Computed values

- cadmium orthosilicate (#70): DFT (PBEsol) E_f -1.88 eV/atom
- LaAg8Zn4 (I4/mmm): DFT (r2SCAN) E_f -0.16 eV/atom
- MgCd2HgSe4 (#121): PET-OMat-S (machine-learned potential) E_f -0.67 eV/atom
- YRhBi2 (#12): DFT (r2SCAN) (remark: doubtful: it includes the strain energy of another functional's geometry) E_f -0.59 eV/atom
- Cu2B2S2TeSe (C2): r2SCAN+D3(BJ) (remark: doubtful: it includes the strain energy of another functional's geometry) E_f -0.22 eV/atom
- CGeSi3 (Imm2): DFT (PBEsol) E_f 0.17 eV/atom
- Ba2PtAuAl4 (Amm2): SG4 (remark: doubtful: it includes the strain energy of another functional's geometry) E_f -0.61 eV/atom
- Cs3Rb2CuSb2 (#166): BLYP E_f -0.54 eV/atom